Simulation summary

According to MACE-MPA-0 (machine-learned potential), orthorhombic Mo2B3 (Cmcm) has a mean atomic volume of 9.4 Å³ per atom.
According to r2SCAN, tetragonal AlCuCoRu (P4mm) has a mean atomic volume of 12.3 Å³ per atom.
According to PBEsol, monoclinic Bi2Sn4RbCs3Sb2 (Pm) (superlattice period 2 + 2) has a mean atomic volume of 40.7 Å³ per atom.
According to PBEsol, trigonal Ir6WNb (P-3m1) (superlattice period 2 + 2) has a mean atomic volume of 14.4 Å³ per atom.
According to PET-OMat-S (machine-learned potential), tetragonal Al2PdNiTc2Ti2 (P-4m2) (superlattice period 1 + 1) has a mean atomic volume of 14.2 Å³ per atom.
At the HSE06 level, Ca2CuZn4Ge3 (P-4m2) shows a mean atomic volume of 18.8 Å³ per atom.
According to r2SCAN, monoclinic RuIrO4 (P21) (superlattice period 2 + 2) has a mean atomic volume of 9.6 Å³ per atom.
According to PET-OMAD-S (machine-learned potential), tetragonal Pt6Sr2BC (P4mm) (superlattice period 2 + 2) has a mean atomic volume of 16.0 Å³ per atom.
According to HSE06, chalcopyrite zinc silicon diarsenide has a mean atomic volume of 21.6 Å³ per atom.
At the r2SCAN level, Ca2HfTiSb4 (P2/m) (1 + 1 superlattice) shows a mean atomic volume of 27.3 Å³ per atom.
According to r2SCAN, Zr2Nb2AlGa (P4mm) (1 + 1 superlattice) has a mean atomic volume of 19.1 Å³ per atom.
At the PBEsol level, tetragonal Al2NiMn (P4/mmm) shows a mean atomic volume of 12.2 Å³ per atom.